SevenNet-l3i5 (machine-learned potential) predicts that Ga7P2Bi2Sb3 (R3m, #160) has a formation enthalpy of -0.1 eV per atom. vdW-DF2 predicts that CdB2SiO6 (R-3) (remark: doubtful: it includes the strain energy of another functional's geometry) has a formation enthalpy of -2.4 eV per atom. r²SCAN+D3(BJ)-ATM gives chalcopyrite MgSiP2 a formation enthalpy of -0.5 eV per atom. GGA-PBEsol predicts that NiCoTiHf (Amm2, #38) has a formation enthalpy of -0.4 eV per atom.